{"compound": "InGaZnO4 in the amorphous phase", "system": "O atom (neighbours Ga at 1.90 Å (which has 3 O), In at 2.12 Å (5 O), In at 2.12 Å (5 O); 3.16 Å from the defect) at an O vacancy holding one H (charge -1; as H on metal; the missing O was bonded to 2 In and 1 Ga; nearest metals In at 1.9 Å, In at 2.5 Å, Ga at 3.1 Å, Ga at 3.7 Å and Ga at 3.8 Å)", "method": "r2SCAN meta-GGA", "remark": "not checked against measurements; a learned potential made the glass; it may ionize in a larger cell; metals trap two of the electrons, and in HSE06 such forms are almost never as stable as charge +1; without the cell's charged background, about 0.2 eV higher per unit of positive charge; with the core hole its sign may differ", "initial-state chemical shift of the O 1s binding energy from its mean in the defect-free film [eV]": -0.19, "initial-state ΔBE(O 1s) vs. the same atom without the defect [eV]": -0.31}